First-principles data

crystal; space group; system; method; result
ordered In0.25Ga0.25Al0.5N; P-42m, no. 111; +1.6% [001] uniaxial strain, lateral dimensions fixed; HSE06@PBE; calculated band gap 3.0 eV
InTaC2; P63mc; -; GGA-PBEsol; lowest optical phonon at the zone centre (negative if imaginary) 53.01 cm⁻¹